First-principles data

| Crystal | System | Theory | Remark | Result |
|---|---|---|---|---|
| bare Au(111) surface | ordered monolayer of the carboxylic acid C12H25NO2 (R-COOH → RCOO* + ½ H2, R = 11-aminoundecyl) | optB88-vdW on rev-vdW-DF2 geometries | this kind of calculation missed its lab check; without the herringbone reconstruction | most stable coverage by energy per molecule (among 3.92, 4.58 and 5.49) 5.49 molecules/nm² |
| bare tetragonal SrTiO3(001), TiO2-ended | ordered monolayer of the sulfonic acid C6H6O3S (R-SO3H → RSO3* + H*, R = phenyl, H* on a surface anion) | r²SCAN+rVV10 on rev-vdW-DF2 geometries | this kind of calculation missed its lab check | most stable coverage by energy per molecule (among 2.2, 3.3 and 4.95) 2.20 molecules/nm² |
| bare Ag(111) surface | ordered monolayer of the sulfonic acid C18H38O3S (R-SO3H → RSO3* + ½ H2, R = octadecyl) | r²SCAN+rVV10 on rev-vdW-DF2 geometries | this kind of calculation missed its lab check | most stable coverage by energy per molecule (among 3.47, 3.97 and 4.63) 4.63 molecules/nm² |
| bare Ir(111) surface | ordered monolayer of the thiol C12H10S (R-SH → RS* + ½ H2, R = biphenyl-4-yl) | r²SCAN+rVV10 on rev-vdW-DF2 geometries | this kind of calculation missed its lab check | most stable coverage by energy per molecule (among 3.93, 4.49 and 5.24) 3.93 molecules/nm² |
| bare α-Al2O3(1-102) | ordered monolayer of the alcohol C8H18O (R-OH → RO* + H*, R = octyl, H* on a surface anion) | optB88-vdW on rev-vdW-DF2 geometries | this kind of calculation missed its lab check | surface density that minimises the energy per molecule, of the two values 2.74 and 4.11 4.11 molecules/nm² |
| bare Ru(0001) surface | ordered monolayer of the sulfonic acid C10H5F17O3S (R-SO3H → RSO3* + ½ H2, R = 1H,1H,2H,2H-perfluorodecyl) | rev-vdW-DF2 | this kind of calculation missed its lab check | most stable coverage by energy per molecule (among 2.27, 2.65 and 3.17) 3.17 molecules/nm² |
| bare monoclinic ZrO2(-111) | ordered monolayer of the carboxylic acid C13H10O2 (R-COOH → RCOO* + H*, R = biphenyl-4-yl, H* on a surface anion) | optB88-vdW on rev-vdW-DF2 geometries | this kind of calculation missed its lab check | surface density that minimises the energy per molecule, of the two values 2.25 and 4.51 2.25 molecules/nm² |